Calculated properties

Calculations on KBa2NbO5 (space group I4/mcm, tetragonal) with HSE06 yield a calculated band gap of 3.39 eV.
Calculations on vacancy-ordered double perovskite Cs2TeCl6 (space group Fm-3m) with HSE06 yield a calculated least direct gap of 3.52 eV.
With VASP (PBEsol), we obtain for a solid solution of 32 mol% AlAs in GaAs, Zn-doped at a level of 10^17.5 cm⁻³, after growth at 425 °C with anion share 0 a log10 of the holes per cm³ of 17.44, a log10 of the solubility per cm³ of 18.47 and a supersaturation of -0.183 eV.
With r²SCAN, we obtain for RhIr3Al4 (space group I4/mmm, tetragonal) a net moment of 0.00 μB/atom.
Calculations on TlCuZr2Se4 (space group R3m, rhombohedral) with r²SCAN yield a density of 6.63 g/cm³, an energy above competing phases of 149 meV/atom, a cohesive energy of 4.50 eV/atom and a states at Fermi level of 0.59 per eV per atom.
With r²SCAN, we obtain for LaIrSi (space group P213) an energy of formation of -1.10 eV/atom.
With r2SCAN+rVV10, we obtain for RuVN (space group P3m1) an energy of formation of -0.71 eV/atom.
Calculations on La5Ni6Si6 (space group I4/mmm, tetragonal) with r2SCAN+rVV10 yield a density of 6.36 g/cm³, an energy above competing phases of 31 meV/atom, a cohesive energy of 5.41 eV/atom and a states at Fermi level of 0.76 per eV per atom.
With RPBE, we obtain for the (110) facet of Ho2PtZn (space group Fm-3m, cubic) an adsorption energy of N by RPBE of -0.92 eV.
With r²SCAN, we obtain for B in Si(001) at +3% strain under As at Δμ = −0.055 eV a surface energy of 0.584 J/m², a clearing potential of -0.896 eV, a mean surface stress of 2.00 N/m, a distance to a phase boundary of 0.78 eV and a segregation energy of 0.0992 eV.
Calculations on LaPt2B (space group P6222) with r²SCAN yield a density of 12.63 g/cm³, an energy above competing phases of -14 meV/atom, a cohesive energy of 6.38 eV/atom and a states at Fermi level of 0.26 per eV per atom.
With r²SCAN, we obtain for Ba2ScO2(BO3) (space group Ima2, orthorhombic) a volume of 14.0 Å³/atom.